Simulation summary

Ge (space group Fd-3m), (111) intrinsic stacking fault | r²SCAN with an RPA correction | fault energy per unit area: 70.6 mJ/m²
the gas-phase abstraction HfCl4 + H → HfCl3 + HCl | PW6B95-D3(BJ)//ωB97X-D3(BJ) (remark: the same calculation in ωB97M-V missed its lab check on activation energies; the saddle lies below the separated products; strong spin-orbit coupling is left out) | 298 K activation enthalpy for the doublet channel measured from the separated-reactant asymptote: 69.5 kJ/mol
gas-phase ion-pair formation e⁻ + Hf(iPr)(OMe)3 → Hf(OMe)3⁺ + iPr⁻ + e⁻ | PBE0-D3(BJ)//ωB97X-D3(BJ) (remark: not checked against measurements) | thermochemical reaction threshold ΔE(0 K): 9.19 eV
ZrCl + Br⁺ + 2e⁻ channel in the electron ionization of gas-phase ZrClBr | r²SCAN-D4//ωB97X-D3(BJ) (remark: not checked against measurements; a ground state's spin is unsure) | thermochemical reaction threshold ΔE(0 K): 16.47 eV
gaseous SiCl2I, name: dichloroiodosilyl radical | ωB97X-D3(BJ) | Hirshfeld charge on Si: 0.24 e | Hirshfeld partial charge on each chlorine atom: -0.10 e | Hirshfeld charge on I: -0.04 e | Hirshfeld N_α − N_β for the Si atom: 0.62 | Hirshfeld spin density on each chlorine atom: 0.10 | Hirshfeld N_α − N_β for the I atom: 0.17
wz-AlN:Mg,Zr with 8.33% Mg and 8.33% Zr as percentages of all cation sites, (0001) film, +2% epitaxial strain, one Al40Mg4Zr4N48 SQS supercell, single-domain state | r²SCAN+rVV10 (remark: not checked against measurements) | elastic tensor component C11: 325 GPa | elastic tensor component C12: 119 GPa | elastic tensor component C13: 113 GPa | elastic tensor component C33: 247 GPa | elastic tensor component C44: 117 GPa
ZnTe (space group F-43m), 1/2[1-10](111) slip, on the shuffle plane, slip plane stretched equibiaxially by 2% | DFT (r2SCAN) | slip vector magnitude: 4.410 Å
SrTiO3 in its perovskite form, (110) film at -3% biaxial strain, space group Imm2 | r²SCAN+rVV10 (remark: not checked against measurements) | ECN of Ti: 6 | greatest distance of any Ti atom from its ideal site: 0.04 Å | greatest distance of any O atom from its ideal site: 0.24 Å
4H-SiC (space group P6_3mc), C–H defect pair (C_{i}–H_{i}), 4H polytype, charge -1, C1 symmetry, local vibrational mode: the highest of 7 found about its light atoms, mainly a stretch of C-H | HSE06 at r²SCAN's lattice (remark: further local modes may be missing) | ν_harm: 2992 cm-1
clean (110) surface of tungsten, bis(ethylcyclopentadienyl)ruthenium adsorbed on a full inhibitor layer of acetylacetone (enol) (bound by Hacac → C5H7O2* + ½ H2; 2.7 per nm²), 1.48 nm² periodic slab, gas held at 10 Pa | transition-state theory on optB88-vdW//r²SCAN+rVV10 (remark: not checked against measurements; with estimated vibrations) | common logarithm of the fraction of sites occupied by the intact molecule at equilibrium at 250 °C, disregarding reactions: -6.0
CCC adsorbate on the Ni/Si-terminated NiSi(111) facet | rev-vdW-DF2 | nearest surface Si distance from adsorbate C: 1.82 Å | nearest surface Ni distance from adsorbate C: 1.92 Å | longest C-C bond length in the adsorbate: 1.43 Å
a-In–Ga–Zn–O with cation ratio In:Ga:Zn = 1:3:2, Ga atom (bonded to 4 O; 2.98 Å from the defect) at an O vacancy holding two H (charge +2; as one H on metal and a hydroxyl; the missing O was bonded to 2 Ga and 1 Zn; nearest metals Ga at 1.9 Å, Ga at 2.0 Å, Zn at 2.9 Å, Ga at 3.3 Å and Ga at 3.3 Å) | HSE06 on r²SCAN geometries (remark: such values missed their lab check; a learned potential made the glass) | ⁷¹Ga NMR quadrupolar coupling parameter C_Q: -14.3 MHz